Computed values

compound; case; method; remark; result
gaseous ZnH(OtBu); name: (tert-butoxo)hydridozinc; binary-encounter-Bethe (BEB) theory on Hartree-Fock orbitals with an ωB97M-V threshold; not checked against measurements; "total electron-impact ionization cross section at 70 eV 15.0 Å²; total electron-impact ionization cross section at 100 eV 14.9 Å²; total electron-impact ionization cross section at 200 eV 12.3 Å²; total electron-impact ionization cross section at 500 eV 7.61 Å²; total electron-impact ionization cross section at 1000 eV 4.75 Å²"
H_i in a-InGaZnO4; S4 (168-atom structural model); DD-PBE0 + transition-state theory with r2SCAN prefactors; "a learned potential made the glass; the activation energy is too high, to judge by measurements; the highest saddle's energy is only estimated"; "log10 of the defect's diffusivity in cm²/s (charge +1, at 100 °C) -20.4; log10 of the defect's diffusivity in cm²/s (charge +1, at 200 °C) -16.1; log10 of the defect's diffusivity in cm²/s (charge +1, at 300 °C) -13.4; log10 of the defect's diffusivity in cm²/s (charge +1, at 400 °C) -11.4"
single Ru adatom on Pd-substituted Cu(100) (Pd in 1/4 of the top layer); -; DFT-PBEsol; "not checked against measurements; the added element's arrangement is assumed"; "hopping diffusion barrier in the easiest direction 0.984 eV; barrier for exchange with a surface atom 0.636 eV"
reaction CH2NH* → CH2* + NH* on Si/Ti-terminated C54-TiSi2(131) (axes a < b < c); -; harmonic transition-state theory on RPBE//rev-vdW-DF2; -; "log10 of the forward rate constant in s⁻¹ (200 °C) 2.1; log10 of the forward rate constant in s⁻¹ (300 °C) 4.2; log10 of the forward rate constant in s⁻¹ (400 °C) 5.7; log10 of the backward rate constant in s⁻¹ (300 °C, per site at unit coverages) -5.4; log10 of the reaction probability per collision from the gas (300 °C) -1.5"